DFT results

r2SCAN on HSE06 geometries predicts that Sb on N's site in β-Si3N4 (space group P63/m) (charge -3, spin 1/2, on the N site with 3 Si at a mean 1.74 Å, about C1 symmetry) (remark: this charge is never the stable one) has a net spin on all the N atoms of 0.33 electrons, a net spin on all the Sb atoms of 0.25 electrons and a net spin on all the Si atoms of 0.42 electrons.